First-principles data

Q: What does r2SCAN+D3(BJ) give for a freestanding sheet of Janus SnSSe (1 monolayer) (remark: doubtful)?
A: The electron affinity χ is 5.05 eV.

Q: What does PET-OMat-S+D3(BJ) (machine-learned potential) give for As2S2Se (space group I4_1md) (remark: doubtful: it relaxed to a cell whose proportions differ from the given one's by over 8%)?
A: The V/N is 24.8 Å³/atom.

Task: estimate the optB88-vdW result for CuScAsCl (space group R3m).
Answer: density of states within about 0.2 eV of the Fermi energy 0.929 states/eV per atom and average Fermi velocity 2.307 10⁵ m/s

Task: estimate the PW91 result for C substituting for F in VF2 (space group P42/mnm) (under +0.5% of biaxial strain in the (001) plane, 1 in 16).
Answer: calculated maximum gap around the Fermi energy 0.519 eV and calculated energy separation between the highest filled and lowest empty states 0.000 eV